Crystal	Theory	Shortest interatomic distance across the interface [Å]	Interface dipole potential [eV]
Be (0001) on Bi2Te3 (0001), coincidence cell 2	r2SCAN+rVV10	2.68	0.684